When intermetallic VFeCo$_{2}$ [#123] is calculated with r²SCAN, the heat of formation is 0.0 eV/atom. We ran r2SCAN+rVV10 on C$_{6}$H$_{6}$N$_{2}$O$_{2}$ [#14] and found that its electron DOS effective mass is 2.5 m0, its CB effective density of states at 300 K is 9.8e+19 cm^-3, its ΔE to next CB is 0.06 eV, its effective mass (holes) is 4.7 m0, its hole DOS effective mass is 13 m0 and its effective density of states in the valence band at 300 K is 1.2e+21 cm^-3. When Sc7As3 [P63mc] is calculated with r²SCAN, the magnetisation μ$_{0M}$ is 0.063 T and the spin polarization of the density of states at the Fermi level is -29 %. We ran r2SCAN+rVV10 on the indium antimonide In$_{2}$Sb [#164] and found that its cell volume per atom is 28 A^3/atom. We ran r²SCAN on Pd8InTe2 [C2/m] and found that its palladium 4d occupation number per atom is 9.3, its occupied Pd 4d band center relative to the Fermi level is -2.74 eV, its indium 5s occupation number per atom is 1.1, its occupied In 5s band center relative to the Fermi level is -6.34 eV, its indium 5p occupation number per atom is 2.0 and its occupied In 5p band center relative to the Fermi level is -3.61 eV. We ran r²SCAN on GaSb$_{2}$O$_{6}$ [#136] and found that its lightness (L*) is 28, its CIE a* is -1, its CIELAB b* is -16 and its CIELAB chroma is 16. We ran r2SCAN+U on the lithium cadmium iron fluoride Li$_{2}$CdFeF$_{6}$ [#1] and found that its minimum lithium–fluorine bond distance d$_{min}$ is 1.90 Å, its minimum iron–fluorine bond distance d$_{min}$ is 1.99 Å and its minimum cadmium–fluorine bond distance d$_{min}$ is 2.17 Å. We ran r²SCAN on the strontium europium vanadium oxide SrEu$_{2}$V$_{2}$O$_{8}$ [#166] and found that its europium site moment is 6.59 μ_B and its vanadium site moment is 0.13 μ_B.